Calculated properties

At the TPSS level, TiNbVN3 in Imm2, No. 44 shows a D(E) averaged from about 0.2 eV below to about 0.2 eV above EF of 0.485 states/eV per atom, a spin polarisation of the electronic states near the Fermi level of 13.68 % and a largest local magnetic moment (spin contribution) of 1.080 μB.
According to r²SCAN, VPt2Si3 in Pmc21 (+3% biaxial strain in the (001) plane, other dimensions held) has an average nearest-neighbor distance of 2.458 Å, a shortest Si–neighbor distance in the first coordination shell of 2.400 Å and a first-shell Si bond distance (max.) of 3.078 Å.